Task: estimate the r2SCAN+U+rVV10 result for RbAgMnCl4 (P2_1/m, #11).
Answer: hole effective mass along [010] 1.0 m₀

Q: What does DFT-r2SCAN give for SrCaMg6 (Amm2)?
A: The imaginary part of the interband dielectric function at 0.5 eV is 124, the imaginary part of the interband dielectric function at 0.75 eV is 56, the imaginary part of the interband dielectric function at 1 eV is 30, the imaginary part of the interband dielectric function at 1.25 eV is 23, the imaginary part of the interband dielectric function at 1.5 eV is 15 and the imaginary part of the interband dielectric function at 2 eV is 7.2.

Q: What does DFT-r2SCAN give for La8Ru2C (C2/m, #12)?
A: The La 5d contribution to N(EF) in states per eV per La atom is 0.91, the La 4f contribution to N(EF) in states per eV per La atom is 0.078, the Ru 4d contribution to N(EF) in states per eV per Ru atom is 0.38 and the C 2p contribution to N(EF) in states per eV per C atom is 0.20.

Task: estimate the r2SCAN+U result for LiV2O3(PO4) (P2_1, #4).
Answer: average Bader volume of Li 3.1 Å3, average Bader volume of V 7.3 Å3, average Bader volume of P 2.7 Å3 and average Bader volume of O 13.8 Å3

Task: estimate the r2SCAN+rVV10 result for NaCuNpTe3 (Cmcm, #63).
Answer: formation enthalpy -0.89 eV/atom

Task: estimate the DFT-r2SCAN result for Rb2In4O7 (P-31m, #162).
Answer: electric field gradient (EFG) Vzz at rubidium nuclei -7.36 ×10²¹ V/m², electric field gradient asymmetry η at the rubidium nucleus 0.00, absolute value of the nuclear quadrupole coupling constant of rubidium 23.8 MHz and position of the highest-frequency peak in the rubidium NQR spectrum 11.9 MHz

Q: What does DFT-r2SCAN give for Na7PaO6 (R3, #146)?
A: The formation enthalpy is -2.12 eV/atom.

Q: What does DFT-r2SCAN give for Zr2TaFe (P4mm)?
A: The net spin moment is 0.33 μB/atom.

Task: estimate the DFT-r2SCAN result for La5Zr3N8 (R-3m, #166).
Answer: La 5d contribution to N(EF) in states per eV per La atom 0.42, La 4f contribution to N(EF) in states per eV per La atom 0.077, Zr 4d contribution to N(EF) in states per eV per Zr atom 0.29 and N 2p contribution to N(EF) in states per eV per N atom 0.078

Task: estimate the r2SCAN+rVV10 result for CeUH2Cl4 (P-6m2).
Answer: Ce 5d orbital occupancy per atom 1.6, occupied Ce 5d band centre relative to the VBM -5.12 eV, Ce 4f orbital occupancy per atom 1.2, occupied Ce 4f band centre relative to the VBM -1.08 eV, U 6d orbital occupancy per atom 1.7 and occupied U 6d band centre relative to the VBM -5.29 eV

Q: What does DFT-r2SCAN give for Zn2Ga3Al (Cmmm)?
A: The C_abs/V of a small sphere in water (400–700 nm) is 3.6 μm²/μm³ and the C_abs/V of a small sphere in water (700–1350 nm) is 1.0 μm²/μm³.

Task: estimate the DFT-r2SCAN result for Ra3RhO6 (C2/m, #12).
Answer: me* 2.20 m₀